DFT results

At the scalar-relativistic r2SCAN level, a neutral Kr atom interacting with a neutral I atom in vacuum (lowest-lying state found, taken as positive with the positive pole at I) shows a dipole moment at a separation of 1.3 Å of 0.01 D, a dipole moment at a separation of 1.4 Å of -0.09 D, a dipole moment at a separation of 1.5 Å of -0.07 D, a dipole moment at a separation of 1.6 Å of 0.04 D, a dipole moment at a separation of 1.8 Å of -1.34 D and a dipole moment at a separation of 2 Å of -2.62 D.

According to r2SCAN + one-dimensional multiphonon theory with HSE06 coupling, a zinc–oxygen divacancy (V_Zn–V_O) in indium gallium zinc oxide (InGaZnO4) in P2/m (ordered cation arrangement, at the O site with 2 Ga and 2 Zn nearest neighbours, mean distance 1.99 Å, net magnetization 0 μB in charge state +2 and 1 μB in charge state +1, metastable structure in charge state +1) (remark: one charge is never the lowest (negative U); one charge would lose its carrier to a band; from an extrapolated curve; other routes probably dominate; near or past the s-wave limit, so it only shows fast capture; such values missed their lab check badly, and real capture can be far faster) has a direct multiphonon electron capture cross-section at 300 K, charge state +2 of 7.7e-17 cm².

According to PBEsol on HSE06 geometries, the Re interstitial in diamond cubic elemental silicon in Fd-3m (charge -1, spin 1, about Td symmetry, nucleus: Re with 10 Si at 2.46 to 2.71 Å, part of the defect and with the most spin) (remark: sensitive to the k-mesh) has an integrated spin magnetization in the atom's Voronoi volume of 0.297 electrons.

At the r2SCAN+rVV10//rev-vdW-DF2 level, the loss of one H atom from adsorbed CH3C(CH2)C(CH2)(CH3)O to the Ru(10-11) surface, leaving CH3C(CH2)(O)C(CH2)CH2* and H* (remark: the same calculation in rev-vdW-DF2 missed its lab check) shows an energy barrier for the surface reaction from the adsorbed initial state of 0.38 eV.

At the HSE06 hybrid DFT level, substitutional Si on the N site in zinc-blende boron nitride (remark: this charge state isn't settled) shows a shortest Si–B separation, defect charge +2 of 1.88 Å, a displacement of Si from the lattice site in charge state +2 of 0.00 Å, a shortest Si–B separation, defect charge +1 of 1.81 Å, a displacement of Si from the lattice site in charge state +1 of 0.04 Å, a shortest Si–B separation, defect charge 0 of 1.79 Å and a displacement of Si from the lattice site in charge state 0 of 0.05 Å.

According to optB88-vdW//rev-vdW-DF2, SiC* dissociation to C* and Si* on the Al/Sc termination of Al3Sc(111) (remark: the same calculation in rev-vdW-DF2 missed its lab check) has an energy barrier for the surface reaction from the adsorbed initial state of 0.57 eV.

According to LDA on r2SCAN+rVV10 geometries, the 180° domain boundary on (31-40) in wurtzite ZnS (at -2% biaxial strain transverse to the polar axis, IDB* domain wall, kink-to-kink distance 3½ cells, step carried by the kinks already present) (remark: not checked against measurements) has a domain wall energy of 233 mJ/m² and a barrier to domain-wall propagation by one step, whole wall moving together of 84.3 mJ/m².

At the PBE0-D3(BJ) level, gaseous AlMe3(NH2Me) shows an interatomic distance between the central aluminum atom and the carbon atom of the ligand of 1.981 Å, an interatomic distance between the central aluminum atom and the nitrogen atom of the ligand of 2.066 Å, an IAO net atomic charge on the central aluminum atom of 1.07 e and a Bader charge of the central Al atom of 2.35 e.

According to RPBE-D3//r2SCAN+rVV10, GaEt3 adsorbed on hydroxylated anatase TiO2(001), with 4.7 terminal OH per nm² (intact molecule, surface coverage 0.78 nm^-2) (remark: not checked against measurements; the real surface's reconstruction is left out) has an adsorption energy, defined as E(adsorbate/surface) − E(surface) − E(free adsorbate) of -0.92 eV.

At the r2SCAN with HSE06 band edges + a polaron self-interaction correction level, Sb on Si's site in Si2CN4 in Aea2 (with chemical potentials relative to the elements of 0 eV for Sb and -2.98 eV for Si) (remark: the host itself is unstable; the chemical potentials are unsure; not converged with the cell's size; not checked against measurements) shows a formation energy (charge 0, Fermi level at VBM) of 2.36 eV.

According to rev-vdW-DF2, the dissociative step AlH → Al + H with all species adsorbed on Al/Rh-terminated RhAl(110) (remark: this method puts whole depositions too far uphill) has a reaction energy with each species adsorbed separately of -0.04 eV.

At the B2GP-PLYP-D3(BJ)//ωB97X-D3(BJ) level, the gas-phase dissociative ionization e⁻ + AlH3(NEtMe2) → AlH2(NEtMe2) + H⁺ + 2 e⁻ (remark: not checked against measurements) shows a 0 K thermochemical limit for the reaction of 17.26 eV.

At the DFT-LDA level, wurtzite-type GaN with antimony substituted on 4.17% of the cation sites (no applied stress, one SQS realization with cell contents Ga46Sb2N48) (remark: the same calculation in r2SCAN+rVV10 missed its lab check) shows an ε∞ perpendicular to c of 6.12 and an εzz^∞ (z ∥ c) of 6.34.

At the DD-PBE0 on HSE06 geometries level, the O–Si complex (O_i–Si_N) in β-trisilicon tetranitride (charge 0, spin 1/2, on the N site with 3 Si at a mean 1.74 Å, about C1 symmetry, nucleus: Si with 4 N at 1.71 to 1.74 Å, 3.44 Å from the atom with the most spin) (remark: this charge is never the stable one) shows an integrated spin magnetization in the atom's Voronoi volume of 0.002 electrons.

According to ωB97M-V//ωB97X-D3(BJ), the gas-phase dissociative electron attachment e⁻ + InMe(SiH3) → InMe + SiH3⁻ (remark: not checked against measurements) has a 0 K thermochemical limit for the reaction of -0.32 eV.

At the rev-vdW-DF2 level, solid Ni(S2CNEt2)2 (crystalline molecular solid, P21/c symmetry, primitive-cell Z = 2) (remark: this method missed its lab check on differences between like compounds) shows a ΔZPE of sublimation of -2.7 kJ mol⁻¹.